Calculated properties

amorphous SiO2 with 4.1 OH per nm², reaction C4H12NOSi* + H* → C4H13NOSi at a full inhibitor layer of bis(dimethylamino)dimethylsilane (bound by SiMe2(NMe2)2 + H* → SiC4H12N* + C2H7N; 2.1 per nm²), 1.45 nm² cell / transition-state theory on ωB97M-V//r2SCAN+rVV10 (remark: r2SCAN+rVV10 missed its lab check on layers' densities and losses; a lower path may exist; one patch of a glass that a learned potential made; the adsorbed product is no minimum; the loss may only thin the layer; the products lie above the transition state; the slab has a lower form) / log10 of the site-normalized net reaction rate in s⁻¹ at 150 °C, with competing channels neglected -10.7 / log10 of the site-normalized net reaction rate in s⁻¹ at 250 °C, with competing channels neglected -5.1 / log10 of the site-normalized net reaction rate in s⁻¹ at 350 °C, with competing channels neglected -1.5 / log10 of the site-normalized net reaction rate in s⁻¹ at 450 °C, with competing channels neglected 0.9
bare ruthenium(0001), reaction HfI4 → HfI3* + I* at a full inhibitor layer of acetic acid (bound by AcOH → C2H3O2* + ½ H2; 7.6 per nm²), cell footprint 1.57 nm², gas pressure set to 10 Pa / transition-state theory on optB88-vdW//r2SCAN+rVV10 (remark: not checked against measurements; from a constrained structure, not a true saddle; the inhibitors move aside, over an unknown barrier; the top may be a constrained point on the way into the layer; with estimated vibrations) / log10 of the site-normalized net reaction rate in s⁻¹ at 150 °C, with competing channels neglected -10.0 / log10 of the site-normalized net reaction rate in s⁻¹ at 250 °C, with competing channels neglected -8.3 / log10 of the site-normalized net reaction rate in s⁻¹ at 350 °C, with competing channels neglected -7.2
amorphous Si3N4 with 4.3 NH2 and 4.3 NH per nm², reaction N-H* + MoO2Cl2 → N-MoO2Cl* + HCl at a full inhibitor layer of pivalic acid (bound by tBuCOOH + NH2* → C5H9O2* + NH3; 3.4 per nm²), less one molecule per cell,, 1.16 nm² cell, gas at 10 Pa / transition-state theory on optB88-vdW//r2SCAN+rVV10 (remark: not checked against measurements; its edge-sharing tetrahedra may be unusually reactive; one patch of a glass that a learned potential made; the slab has a lower form; with estimated vibrations) / log10 of the site-normalized net reaction rate in s⁻¹ at 250 °C, with competing channels neglected -4.8 / log10 of the site-normalized net reaction rate in s⁻¹ at 400 °C, with competing channels neglected -4.2 / log10 of the site-normalized net reaction rate in s⁻¹ at 550 °C, with competing channels neglected -3.7
bare tungsten(110), reaction EtSH → C2H5S* + H* (by C-H scission; EtSH = ethanethiol), cell footprint 1.13 nm², gas pressure set to 10 Pa / transition-state theory on r2SCAN+rVV10 (remark: this method missed its lab check on sticking probabilities; assumes that the H is carried off; with estimated vibrations) / log10 of the site-normalized net reaction rate in s⁻¹ at 150 °C, with competing channels neglected 4.5 / log10 of the site-normalized net reaction rate in s⁻¹ at 250 °C, with competing channels neglected 4.5 / log10 of the site-normalized net reaction rate in s⁻¹ at 350 °C, with competing channels neglected 4.4 / log10 of the site-normalized net reaction rate in s⁻¹ at 450 °C, with competing channels neglected 4.4
amorphous HfO2 film surface with an areal OH density of 6.7/nm², reaction EtSH → SEt* + H* (by S-H scission; EtSH = ethanethiol), cell footprint 1.19 nm², gas pressure set to 10 Pa / transition-state theory on ωB97M-V//r2SCAN+rVV10 (remark: r2SCAN+rVV10 missed its lab check on sticking probabilities; one patch of a glass that a learned potential made; other bonds change too; the product can fall back, so it assumes a further step that takes 1 s; with estimated vibrations) / log10 of the site-normalized net reaction rate in s⁻¹ at 150 °C, with competing channels neglected -3.3 / log10 of the site-normalized net reaction rate in s⁻¹ at 250 °C, with competing channels neglected -5.2 / log10 of the site-normalized net reaction rate in s⁻¹ at 350 °C, with competing channels neglected -6.5 / log10 of the site-normalized net reaction rate in s⁻¹ at 450 °C, with competing channels neglected -7.5
amorphous Al2O3 film surface with an areal OH density of 7.2/nm², reaction O-H* + MoO2Cl2 → O-MoO2Cl* + HCl at a full inhibitor layer of benzotriazole (bound by benzotriazole + OH* → C6H4N3* + H2O; 3.6 per nm²), less one molecule per cell,, cell footprint 1.11 nm², gas pressure set to 10 Pa / transition-state theory on r2SCAN+rVV10 (remark: not checked against measurements; one patch of a glass that a learned potential made; the slab has a lower form; with estimated vibrations) / log10 of the site-normalized net reaction rate in s⁻¹ at 250 °C, with competing channels neglected 2.2 / log10 of the site-normalized net reaction rate in s⁻¹ at 400 °C, with competing channels neglected 1.4 / log10 of the site-normalized net reaction rate in s⁻¹ at 550 °C, with competing channels neglected 1.0